| crystal | space group | case | functional | remark | ∫(ρ↑ − ρ↓) dV over the atom's Voronoi cell [electrons] |
|---|---|---|---|---|---|
| diamond cubic elemental silicon | - | Au_{Si}-S_{Si} associate, charge 0, spin 1/2, about Cs symmetry, nucleus: Si with 4 Si at 2.35 to 2.36 Å, 5.86 Å from the atom with the most spin, mean of 2 alike | PBEsol on HSE06 geometries | - | 0.015 |
| monoclinic hafnium(IV) oxide | - | Sc_{Hf}-Ta_{Hf} associate, charge +1, spin 1/2, about C1 symmetry, nucleus: Ta with 7 O at 1.94 to 2.23 Å, part of the defect, 5.35 Å from the atom with the most spin | r2SCAN on HSE06 geometries | - | 0.000 |
| 4H-carborundum | P63mc, No. 186 | F_{C}-Mg_{Si} associate, 4H polytype, charge 0, spin 1/2, on the hexagonal site of C and the quasi-cubic site of Si, about C1 symmetry, nucleus: F with 2 Si at 1.80 to 2.03 Å and 1 Mg at 2.06 Å, part of the defect, 2.62 Å from the atom with the most spin | r2SCAN on HSE06 geometries | this charge is never the stable one | 0.110 |
| cubic Y2O3 | Ia-3 | Hf on Y's site next to Hf on Y's site, charge -1, spin 1/2, on the Y site with 6 O at a mean 2.28 Å and the Y site with 6 O at a mean 2.28 Å, about C1 symmetry, nucleus: Hf with 5 O at 2.07 to 2.26 Å, part of the defect, 3.88 Å from the atom with the most spin | r2SCAN on HSE06 geometries | - | 0.004 |
| m-zirconium(IV) oxide | - | Sc_{Zr}-H_{i} associate, charge +1, spin 1/2, about C1 symmetry, nucleus: Sc with 7 O at 2.11 to 2.27 Å and 1 H at 2.28 Å, part of the defect, 2.27 Å from the atom with the most spin | r2SCAN on HSE06 geometries | a lower, rearranged state exists | -0.011 |
| alpha-Al2O3 | R-3c | Hf on Al's site next to La on Al's site, charge +2, spin 1/2, about C1 symmetry, nucleus: La with 11 O at 2.13 to 3.06 Å, part of the defect, 4.13 Å from the atom with the most spin | DD-PBE0 on HSE06 geometries | - | 0.027 |
| zinc-blende GaP | F-43m | O on P's site next to Si on Ga's site, charge -1, spin 1/2, about C1 symmetry, nucleus: Ga with 4 P at 2.37 to 2.39 Å, 4.25 Å from the atom with the most spin | PBEsol on HSE06 geometries | this charge is never the stable one | 0.026 |
| cubic gallium monoarsenide | - | Ga_{As}-Ga_{As} associate, charge -1, spin 1/2, about C1 symmetry, nucleus: Ga with 3 As at 2.45 to 2.53 Å and 1 Ga at 2.54 Å, 2.54 Å from the atom with the most spin | r2SCAN on HSE06 geometries | sensitive to the k-mesh | 0.038 |
| β-trisilicon tetranitride | P63/m, No. 176 | Mg_{Si}-P_{Si} associate, charge 0, spin 1/2, about C1 symmetry, nucleus: P with 4 N at 1.57 to 1.69 Å, part of the defect, 3.56 Å from the atom with the most spin | PBEsol on HSE06 geometries | - | 0.001 |
| 2H-aluminium nitride | - | Zr_{Al}-Zr_{Al} associate, charge +1, spin 1/2, about Cs symmetry, nucleus: Zr with 4 N at 2.04 to 2.09 Å, part of the defect and with the most spin, mean of 2 alike | r2SCAN on HSE06 geometries | - | 0.293 |
| rutile titanium(IV) oxide | - | Al_{Ti}-H_{i} associate, charge -1, spin 1/2, about C1 symmetry, nucleus: Ti with 6 O at 1.87 to 2.05 Å, 2.89 Å from the atom with the most spin | DD-PBE0 on HSE06 geometries | - | 0.095 |
| hafnium zirconate | Pc, No. 7 | Ga_{Hf}-W_{Hf} associate, polar orthorhombic phase, Hf and Zr in alternate (001) planes, charge -1, spin 1, about C1 symmetry, nucleus: W with 7 O at 1.99 to 2.30 Å, part of the defect and with the most spin | PBEsol on HSE06 geometries | - | 1.358 |